DFT results

We ran r2SCAN+rVV10 on the reaction AlMe3 → C3H8Al* + H* (by C-H scission; AlMe3 = trimethylaluminium) on amorphous RuO<sub>2</sub> film on Ru(0001) bearing 3.8 OH/nm² (model of the native oxide on Ru) (1.57 nm² supercell) (remark: one patch of a glass that a learned potential made; other bonds change too; the reference surface relaxed to a lower form) and found that its length of the new H-O bond in the product is 0.97 Å.
We ran r2SCAN+rVV10 on the reaction Ru(C5H5)* + H2 → RuH(C5H5)* + H* (with that H on an atom that held the fragment) on O-Ru(C<sub>5</sub>H<sub>5</sub>)*-bearing amorphous TiO<sub>2</sub> (4.1 OH per nm²) from O-H* + Ru(C5H5)2 → O-Ru(C<sub>5</sub>H<sub>5</sub>)* + C5H6 (1.46 nm² supercell) (remark: one patch of a glass that a learned potential made; the path runs on past a lower product) and found that its length of the new H-O bond in the product is 0.98 Å and its length of the new Ru-H bond in the product is 1.64 Å.
We ran r2SCAN+rVV10 on the reaction MoOCl3* + H2 → MoHCl3(OH)* on amorphous MoO3 with 4.1 OH per nm² (a model of molybdenum's native oxide), carrying the product of MoOCl4 → MoOCl3* + Cl* (1.46 nm² supercell) (remark: one patch of a glass that a learned potential made; the precursor's own reaction is doubtful) and found that its length of the new H-O bond in the product is 0.96 Å and its length of the new Mo-H bond in the product is 1.63 Å.
We ran r2SCAN+rVV10 on the reaction Ru(dmpd)* + H2 → RuH(dmpd)* + H* (with that H on an atom that held the fragment) on amorphous Ta<sub>2</sub>O<sub>5</sub> with 4.7 OH per nm², functionalized through O-H* + Ru(dmpd)2 → O-Ru(dmpd)* + Hdmpd, dmpd = dimethylpentadienyl (1.27 nm² supercell) (remark: one patch of a glass that a learned potential made; the precursor's own reaction is doubtful; the slab has a lower form) and found that its length of the new H-O bond in the product is 0.96 Å and its length of the new Ru-H bond in the product is 1.65 Å.
When the reaction MoO2Br* + H2 → (MoO2Br·H2)* (with its H-H bond parted) on O-MoO<sub>2</sub>Br*-bearing amorphous WO<sub>3</sub> surface (4.1 OH per nm², representing native WOx) formed by O-H* + MoO<sub>2</sub>Br<sub>2</sub> → O-MoO<sub>2</sub>Br* + HBr (1.46 nm² supercell) is calculated with r2SCAN+rVV10 (remark: one patch of a glass that a learned potential made; the path was followed in a higher electronic state), the length of the new H-O bond in the product (shorter of two) is 0.97 Å and the length of the new H-O bond in the product (longer of two) is 0.97 Å.
We ran r2SCAN+rVV10 on the reaction Ru(CO)3(dmbd·H)* + H2 → RuH(CO)3(dmbd·H)* + H* (with that H on an atom that held the fragment) on TiN(111), with a full layer of O in the places of the next N, and H on one O in three, carrying the product of O-H* + Ru(dmbd)(CO)3 → O-Ru(CO)3(dmbd·H)* (0.93 nm² cell) and found that its length of the new H-O bond in the product is 0.99 Å and its length of the new Ru-H bond in the product is 1.67 Å.
When the reaction MoO2Br* + H2 → MoHOBr(OH)* on AlN(0001) terminated by 75% Al-NH<sub>2</sub> and 25% Al-NH<sub>3</sub>, following the surface step N-H(s) + MoO<sub>2</sub>Br<sub>2</sub> → N-MoO<sub>2</sub>Br(s) + HBr (1.00 nm² supercell) is calculated with r2SCAN+rVV10 (remark: the polar slab has an unscreened field; the precursor's own reaction is doubtful; the reference surface relaxed to a lower form), the length of the new H-O bond in the product is 0.96 Å and the length of the new Mo-H bond in the product is 1.75 Å.
We ran r2SCAN+rVV10 on the reaction MoO2Br* + H2 → MoHOBr(OH)* on amorphous HfO<sub>2</sub> surface of 6.7 OH/nm² carrying the O-MoO<sub>2</sub>Br* product of the MoO<sub>2</sub>Br<sub>2</sub> step O-H* + MoO<sub>2</sub>Br<sub>2</sub> → O-MoO<sub>2</sub>Br* + HBr (1.19 nm² supercell) (remark: one patch of a glass that a learned potential made) and found that its length of the new H-O bond in the product is 0.96 Å and its length of the new Mo-H bond in the product is 1.74 Å.